First-principles data

When RhCuAg2 (Cmmm) is calculated with GGA-PBEsol, the density of states within about 0.4 eV of the Fermi level is 0.658 states/eV per atom, the highest zone-centre vibration of the computed cell is 245.8 cm⁻¹, the energy of mixing from RhCu3 and RhAg3 in the Cmmm structure is 70.03 meV/atom, the shear modulus (Hill average) is 56.37 GPa, the Young's modulus (Hill average) is 151.8 GPa and the Poisson's ratio (Hill average) is 0.346.
We ran GGA-PBEsol on a N dopant on an O site (site 1 of 3) in KLaTa2O6 (No. 65) (1 in 18) and found that its density of states within about 0.4 eV of the Fermi level is 0.265 states/eV per atom.